First-principles data

compound	symmetry	method	remark	result
orthorhombic In<sub>2</sub>GeS<sub>4</sub>	Pnma	r2SCAN shifted to the HSE06 gap	-	calculated absorption onset energy minus bandgap 0.70 eV; lowest photon energy with direct absorption coefficient α<sub>dir</sub> ≥ 10 μm⁻¹ 3.06 eV; 589 nm absorption coefficient due to k-conserving transitions 3.1 per μm; limiting efficiency of a 0.5-micrometre-thick solar cell based on the direct absorption spectrum 19.5 %
trigonal La<sub>2</sub>NiSiI<sub>2</sub>	P3m1	r2SCAN+rVV10 shifted to the HSE06 gap	-	calculated absorption onset energy minus bandgap 0.31 eV; lowest photon energy with direct absorption coefficient α<sub>dir</sub> ≥ 10 μm⁻¹ 1.09 eV; 589 nm absorption coefficient due to k-conserving transitions 31 per μm; limiting efficiency of a 0.5-micrometre-thick solar cell based on the direct absorption spectrum 12.0 %
monoclinic Li<sub>2</sub>FeO<sub>3</sub>	C2/m	r2SCAN+U shifted to the HSE06 gap	-	calculated absorption onset energy minus bandgap 0.13 eV; lowest photon energy with direct absorption coefficient α<sub>dir</sub> ≥ 10 μm⁻¹ 3.22 eV; 589 nm absorption coefficient due to k-conserving transitions 0.00 per μm; limiting efficiency of a 0.5-micrometre-thick solar cell based on the direct absorption spectrum 13.4 %
monoclinic K<sub>3</sub>Bi<sub>2</sub>CrSe<sub>6</sub>	C2/m	r2SCAN+rVV10 shifted to the HSE06 gap	-	calculated absorption onset energy minus bandgap 0.18 eV; lowest photon energy with direct absorption coefficient α<sub>dir</sub> ≥ 10 μm⁻¹ 2.82 eV; 589 nm absorption coefficient due to k-conserving transitions 1.8 per μm; limiting efficiency of a 0.5-micrometre-thick solar cell based on the direct absorption spectrum 16.9 %
CuCoGaF6	P-31c	r2SCAN+U shifted to the HSE06 gap	-	calculated absorption onset energy minus bandgap 0.19 eV; lowest photon energy with direct absorption coefficient α<sub>dir</sub> ≥ 10 μm⁻¹ 3.80 eV; 589 nm absorption coefficient due to k-conserving transitions 0.00 per μm; limiting efficiency of a 0.5-micrometre-thick solar cell based on the direct absorption spectrum 12.7 %
NpPbK₂Se₄	No. 10	r2SCAN+rVV10 shifted to the HSE06 gap	-	calculated absorption onset energy minus bandgap 0.19 eV; lowest photon energy with direct absorption coefficient α<sub>dir</sub> ≥ 10 μm⁻¹ 2.24 eV; 589 nm absorption coefficient due to k-conserving transitions 1.5 per μm; limiting efficiency of a 0.5-micrometre-thick solar cell based on the direct absorption spectrum 25.2 %
Cu2AmO2(PO4)2	C2/m	r2SCAN shifted to the HSE06 gap	-	calculated absorption onset energy minus bandgap 0.12 eV; lowest photon energy with direct absorption coefficient α<sub>dir</sub> ≥ 10 μm⁻¹ 3.42 eV; 589 nm absorption coefficient due to k-conserving transitions 0.00 per μm; limiting efficiency of a 0.5-micrometre-thick solar cell based on the direct absorption spectrum 6.4 %
tetragonal TcAlGe	I4mm	r2SCAN shifted to the HSE06 gap	-	calculated absorption onset energy minus bandgap 0.74 eV; lowest photon energy with direct absorption coefficient α<sub>dir</sub> ≥ 10 μm⁻¹ 2.35 eV; 589 nm absorption coefficient due to k-conserving transitions 6.7 per μm; limiting efficiency of a 0.5-micrometre-thick solar cell based on the direct absorption spectrum 13.7 %
rhombohedral Na<sub>4</sub>U<sub>3</sub>S<sub>8</sub>	R-3m	r2SCAN+rVV10 shifted to the HSE06 gap	-	calculated absorption onset energy minus bandgap 0.09 eV; lowest photon energy with direct absorption coefficient α<sub>dir</sub> ≥ 10 μm⁻¹ 2.47 eV; 589 nm absorption coefficient due to k-conserving transitions 0.00 per μm; limiting efficiency of a 0.5-micrometre-thick solar cell based on the direct absorption spectrum 14.3 %
tetragonal Tl<sub>2</sub>CuMnCl<sub>6</sub>	I4/m	r2SCAN+U shifted to the HSE06 gap	-	calculated absorption onset energy minus bandgap 0.20 eV; lowest photon energy with direct absorption coefficient α<sub>dir</sub> ≥ 10 μm⁻¹ 1.94 eV; 589 nm absorption coefficient due to k-conserving transitions 17 per μm; limiting efficiency of a 0.5-micrometre-thick solar cell based on the direct absorption spectrum 23.1 %
monoclinic CaMgCrO<sub>4</sub>F	C2/c	r2SCAN+U shifted to the HSE06 gap	-	calculated absorption onset energy minus bandgap 0.11 eV; lowest photon energy with direct absorption coefficient α<sub>dir</sub> ≥ 10 μm⁻¹ 4.71 eV; 589 nm absorption coefficient due to k-conserving transitions 0.00 per μm; limiting efficiency of a 0.5-micrometre-thick solar cell based on the direct absorption spectrum 4.4 %
BaP4Te2	Pnma	r2SCAN+rVV10 shifted to the HSE06 gap	-	calculated absorption onset energy minus bandgap 0.27 eV; lowest photon energy with direct absorption coefficient α<sub>dir</sub> ≥ 10 μm⁻¹ 2.20 eV; 589 nm absorption coefficient due to k-conserving transitions 3.7 per μm; limiting efficiency of a 0.5-micrometre-thick solar cell based on the direct absorption spectrum 20.7 %
orthorhombic Nb<sub>2</sub>Pd<sub>3</sub>Se<sub>8</sub>	Pbam	r2SCAN shifted to the HSE06 gap	-	calculated absorption onset energy minus bandgap 0.07 eV; lowest photon energy with direct absorption coefficient α<sub>dir</sub> ≥ 10 μm⁻¹ 1.46 eV; 589 nm absorption coefficient due to k-conserving transitions 36 per μm; limiting efficiency of a 0.5-micrometre-thick solar cell based on the direct absorption spectrum 28.9 %
monoclinic AgInZrSe<sub>3</sub>	P2<sub>1</sub>/m	r2SCAN+rVV10 shifted to the HSE06 gap	-	calculated absorption onset energy minus bandgap 0.32 eV; lowest photon energy with direct absorption coefficient α<sub>dir</sub> ≥ 10 μm⁻¹ 2.06 eV; 589 nm absorption coefficient due to k-conserving transitions 13 per μm; limiting efficiency of a 0.5-micrometre-thick solar cell based on the direct absorption spectrum 20.7 %
tetragonal SmBi<sub>2</sub>O<sub>4</sub>I	P4/mmm	r2SCAN shifted to the HSE06 gap	4f levels left out	calculated absorption onset energy minus bandgap 0.50 eV; lowest photon energy with direct absorption coefficient α<sub>dir</sub> ≥ 10 μm⁻¹ 3.48 eV; 589 nm absorption coefficient due to k-conserving transitions 0.00 per μm; limiting efficiency of a 0.5-micrometre-thick solar cell based on the direct absorption spectrum 8.1 %
monoclinic Na<sub>3</sub>PdCr<sub>2</sub>S<sub>6</sub>	C2/m	r2SCAN shifted to the HSE06 gap	-	calculated absorption onset energy minus bandgap 0.13 eV; lowest photon energy with direct absorption coefficient α<sub>dir</sub> ≥ 10 μm⁻¹ 1.60 eV; limiting efficiency of a 0.5-micrometre-thick solar cell based on the direct absorption spectrum 23.0 %
orthorhombic Na<sub>2</sub>Ni<sub>3</sub>Se<sub>4</sub>	Fmmm	r2SCAN shifted to the HSE06 gap	-	calculated absorption onset energy minus bandgap 0.60 eV; lowest photon energy with direct absorption coefficient α<sub>dir</sub> ≥ 10 μm⁻¹ 2.11 eV; 589 nm absorption coefficient due to k-conserving transitions 10 per μm; limiting efficiency of a 0.5-micrometre-thick solar cell based on the direct absorption spectrum 17.1 %
orthorhombic Sr<sub>4</sub>MnTaO<sub>8</sub>	Cmmm	r2SCAN+U shifted to the HSE06 gap	-	calculated absorption onset energy minus bandgap 0.47 eV; lowest photon energy with direct absorption coefficient α<sub>dir</sub> ≥ 10 μm⁻¹ 4.98 eV; 589 nm absorption coefficient due to k-conserving transitions 0.00 per μm; limiting efficiency of a 0.5-micrometre-thick solar cell based on the direct absorption spectrum 3.7 %
tetragonal Hg<sub>2</sub>SiS<sub>4</sub>	I-42m	r2SCAN+rVV10 shifted to the HSE06 gap	-	calculated absorption onset energy minus bandgap 0.19 eV; lowest photon energy with direct absorption coefficient α<sub>dir</sub> ≥ 10 μm⁻¹ 3.16 eV; 589 nm absorption coefficient due to k-conserving transitions 0.00 per μm; limiting efficiency of a 0.5-micrometre-thick solar cell based on the direct absorption spectrum 12.4 %
Mn3Fe2Nb(PO4)6	P1	r2SCAN+U shifted to the HSE06 gap	-	calculated absorption onset energy minus bandgap 0.65 eV; lowest photon energy with direct absorption coefficient α<sub>dir</sub> ≥ 10 μm⁻¹ 4.54 eV; 589 nm absorption coefficient due to k-conserving transitions 0.13 per μm; limiting efficiency of a 0.5-micrometre-thick solar cell based on the direct absorption spectrum 11.0 %
Ba2LaGaSe5	Cmc21	r2SCAN+rVV10 shifted to the HSE06 gap	-	calculated absorption onset energy minus bandgap 0.17 eV; lowest photon energy with direct absorption coefficient α<sub>dir</sub> ≥ 10 μm⁻¹ 3.61 eV; 589 nm absorption coefficient due to k-conserving transitions 2.2 per μm; limiting efficiency of a 0.5-micrometre-thick solar cell based on the direct absorption spectrum 22.1 %
orthorhombic NdCrS<sub>3</sub>	Pnma	r2SCAN shifted to the HSE06 gap	4f levels left out	calculated absorption onset energy minus bandgap 0.69 eV; lowest photon energy with direct absorption coefficient α<sub>dir</sub> ≥ 10 μm⁻¹ 2.18 eV; 589 nm absorption coefficient due to k-conserving transitions 7.0 per μm; limiting efficiency of a 0.5-micrometre-thick solar cell based on the direct absorption spectrum 17.3 %
tetragonal InRuSbO<sub>6</sub>	P4<sub>2</sub>nm	r2SCAN shifted to the HSE06 gap	-	calculated absorption onset energy minus bandgap 0.19 eV; lowest photon energy with direct absorption coefficient α<sub>dir</sub> ≥ 10 μm⁻¹ 3.31 eV; 589 nm absorption coefficient due to k-conserving transitions 0.00 per μm; limiting efficiency of a 0.5-micrometre-thick solar cell based on the direct absorption spectrum 9.7 %
Ca2WN3	P-1	r2SCAN shifted to the HSE06 gap	-	calculated absorption onset energy minus bandgap 0.15 eV; lowest photon energy with direct absorption coefficient α<sub>dir</sub> ≥ 10 μm⁻¹ 2.64 eV; 589 nm absorption coefficient due to k-conserving transitions 2.6 per μm; limiting efficiency of a 0.5-micrometre-thick solar cell based on the direct absorption spectrum 22.0 %
orthorhombic YInTe<sub>3</sub>	Ama2	r2SCAN shifted to the HSE06 gap + SOC	-	calculated absorption onset energy minus bandgap 0.44 eV; lowest photon energy with direct absorption coefficient α<sub>dir</sub> ≥ 10 μm⁻¹ 2.33 eV; 589 nm absorption coefficient due to k-conserving transitions 4.8 per μm; limiting efficiency of a 0.5-micrometre-thick solar cell based on the direct absorption spectrum 22.1 %
Cs4KAg3F12	I4/mmm	r2SCAN shifted to the HSE06 gap	-	calculated absorption onset energy minus bandgap 0.20 eV; lowest photon energy with direct absorption coefficient α<sub>dir</sub> ≥ 10 μm⁻¹ 1.94 eV; 589 nm absorption coefficient due to k-conserving transitions 23 per μm; limiting efficiency of a 0.5-micrometre-thick solar cell based on the direct absorption spectrum 23.9 %
triclinic AgMnHF<sub>6</sub>	P1	r2SCAN+U shifted to the HSE06 gap	-	calculated absorption onset energy minus bandgap 0.00 eV; lowest photon energy with direct absorption coefficient α<sub>dir</sub> ≥ 10 μm⁻¹ 1.69 eV; limiting efficiency of a 0.5-micrometre-thick solar cell based on the direct absorption spectrum 30.2 %
monoclinic RbSrPSe<sub>4</sub>	P2<sub>1</sub>/m	r2SCAN+rVV10 shifted to the HSE06 gap	-	calculated absorption onset energy minus bandgap 0.40 eV; lowest photon energy with direct absorption coefficient α<sub>dir</sub> ≥ 10 μm⁻¹ 3.48 eV; 589 nm absorption coefficient due to k-conserving transitions 0.00 per μm; limiting efficiency of a 0.5-micrometre-thick solar cell based on the direct absorption spectrum 5.9 %
Sr2GaAlTe5	Cmc21	r2SCAN+rVV10 shifted to the HSE06 gap	-	calculated absorption onset energy minus bandgap 0.30 eV; lowest photon energy with direct absorption coefficient α<sub>dir</sub> ≥ 10 μm⁻¹ 2.34 eV; 589 nm absorption coefficient due to k-conserving transitions 4.9 per μm; limiting efficiency of a 0.5-micrometre-thick solar cell based on the direct absorption spectrum 26.3 %
monoclinic La<sub>2</sub>AgPtO<sub>6</sub>	C2/m	r2SCAN shifted to the HSE06 gap	-	calculated absorption onset energy minus bandgap 0.09 eV; lowest photon energy with direct absorption coefficient α<sub>dir</sub> ≥ 10 μm⁻¹ 1.53 eV; 589 nm absorption coefficient due to k-conserving transitions 29 per μm; limiting efficiency of a 0.5-micrometre-thick solar cell based on the direct absorption spectrum 29.7 %
CsAsSe2	Pbca	r2SCAN+rVV10 shifted to the HSE06 gap	-	calculated absorption onset energy minus bandgap 0.21 eV; lowest photon energy with direct absorption coefficient α<sub>dir</sub> ≥ 10 μm⁻¹ 2.75 eV; 589 nm absorption coefficient due to k-conserving transitions 0.00 per μm; limiting efficiency of a 0.5-micrometre-thick solar cell based on the direct absorption spectrum 16.1 %
InSe2	C2/m	r2SCAN+rVV10 shifted to the HSE06 gap	-	calculated absorption onset energy minus bandgap 0.82 eV; lowest photon energy with direct absorption coefficient α<sub>dir</sub> ≥ 10 μm⁻¹ 1.94 eV; 589 nm absorption coefficient due to k-conserving transitions 14 per μm; limiting efficiency of a 0.5-micrometre-thick solar cell based on the direct absorption spectrum 13.1 %